DFT results

When Mg0.5Zn0.5O (alloy) is measured, the band gap is 4.5 eV (film, metastable solid solution). At the HSE06@PBE level, ordered Mg<sub>0.5</sub>Zn<sub>0.5</sub>O (#156) (under an applied pressure of 8 GPa) shows a calculated VBM–CBM gap of 3.79 eV.